Within hybrid DFT (HSE06), Mn2Y2O3Se2 (I4/mmm) is found to have a calculated smallest direct band-gap energy Eg,dir of 2.79 eV.
CoY4Si2 (P2_1) was studied in DFT (r2SCAN), where its site magnetic moment (max.) equals 1.30 Bohr magnetons, its net magnetization equals 0.00 T, its magnitude of the spin polarisation P at the Fermi energy equals 0.00 % and its energy of the lowest non-ferromagnetic order relative to the ferromagnetic state equals -9 meV per magnetic atom.